DFT results

At the DFT (r2SCAN) level, AgCa2O6I (R3) (+4.5% uniaxial deformation along [1-100]) shows a uniaxial stress, positive in tension of 4.159 GPa.

According to EAM (force field), Pt5PdCo2 (I4/mmm) (+1.2% uniaxial deformation along [001]) has a uniaxial stress, positive in tension of 1.876 GPa.

According to DFT-LDA, Sn2Ca (P-3m1) (+4.5% strain along the [11-20] axis, no transverse cell relaxation) has a uniaxial stress, positive in tension of 3.016 GPa.